{"formula": "kesterite Cu2ZnSnSe4", "sg": "I-4", "case": "+0.75% biaxial strain in the (110) plane", "xc": "r²SCAN", "lattice constant c [angstrom]": 11.47, "calculated density [g/cm3]": 5.579, "mean NN distance [angstrom]": 2.447, "minimum first-shell distance around Sn [angstrom]": 2.587, "first-shell Sn bond distance (max.) [angstrom]": 2.593, "strain component in the direction normal to (110) [%]": -0.592, "experiment": "Cu2ZnSnSe4 (tetragonal, I-4): a = 5.695, c = 11.348 Å (single crystal, grown by chemical transport); unstrained Cu2ZnSnSe4 (tetragonal, I-4): density = 5.62 g/cm³ (experimental)"}
{"formula": "BaLaFeTaO6", "sg": "I-4, No. 82", "case": "[100] axis strained uniaxially by -0.8%", "xc": "GGA-PBEsol", "lattice constant c [angstrom]": 8.168, "calculated density [g/cm3]": 7.854, "mean NN distance [angstrom]": 2.118, "minimum first-shell distance around O [angstrom]": 1.991, "first-shell O bond distance (max.) [angstrom]": 2.090, "average transverse strain [%]": 0.247}
{"formula": "ZrSnSe2S2", "sg": "P-4, No. 81", "case": "biaxially strained by +2.4% in the (110) plane", "xc": "r²SCAN", "lattice constant c [angstrom]": 10.90, "calculated density [g/cm3]": 3.714, "mean NN distance [angstrom]": 2.469, "minimum first-shell distance around S [angstrom]": 2.408, "first-shell S bond distance (max.) [angstrom]": 2.429, "strain component in the direction normal to (110) [%]": -2.047}
{"formula": "Pu3Sn", "sg": "P4mm, No. 99", "case": "biaxially strained by +1% in the (100) plane", "xc": "GGA-PBEsol", "lattice constant c [angstrom]": 4.618, "calculated density [g/cm3]": 14.88, "mean NN distance [angstrom]": 3.178, "minimum first-shell distance around Pu [angstrom]": 3.156, "first-shell Pu bond distance (max.) [angstrom]": 3.309, "strain component in the direction normal to (100) [%]": -0.975}
{"formula": "NbWFe2Co8", "sg": "P-4m2", "case": "+2.25% biaxial strain in the (100) plane", "xc": "GGA-PBEsol", "lattice constant c [angstrom]": 13.29, "calculated density [g/cm3]": 10.17, "mean NN distance [angstrom]": 2.404, "minimum first-shell distance around Co [angstrom]": 2.222, "first-shell Co bond distance (max.) [angstrom]": 2.396, "strain component in the direction normal to (100) [%]": -1.774}
{"formula": "Hf3PtSe8", "sg": "P1", "case": "-3% biaxial strain in the (001) plane", "xc": "HSE06+D3", "remark": "doubtful: two programs disagree under rev-vdW-DF2", "lattice constant c [angstrom]": 11.80, "strain component in the direction normal to (001) [%]": 2.198}
{"formula": "niobium tetratelluride (NbTe4)", "sg": "P4/mcc, No. 124", "case": "biaxially strained by -1.5% in the (100) plane", "xc": "r²SCAN", "lattice constant c [angstrom]": 6.835, "calculated density [g/cm3]": 6.784, "mean NN distance [angstrom]": 2.887, "minimum first-shell distance around Te [angstrom]": 2.880, "first-shell Te bond distance (max.) [angstrom]": 2.976, "strain component in the direction normal to (100) [%]": 0.747, "experiment": "unstrained NbTe4 (tetragonal, P4/mcc): a = 6.496, c = 6.823 Å (subcell of a 2a x 2b x 3c supercell)"}
{"formula": "beta-molybdenum disilicide", "case": "biaxially strained by +1.6% in the (10-10) plane", "xc": "HSE", "lattice constant c [angstrom]": 6.653, "calculated density [g/cm3]": 6.238, "mean NN distance [angstrom]": 2.574, "minimum first-shell distance around Mo [angstrom]": 2.582, "first-shell Mo bond distance (max.) [angstrom]": 2.690, "strain component in the direction normal to (10-10) [%]": -0.696, "experiment": "unstrained MoSi2 (C40, hexagonal, P6222): density = 6.29 g/cm³ (X-ray); unstrained MoSi2 (CrSi2 type, hexagonal, P6222): a = 4.596, c = 6.55 Å (300 K)"}